Q: What does HSE06 give for NaNiCoO4 (P2/m)?
A: The theoretical band gap E<sub>g</sub> is 1.90 eV.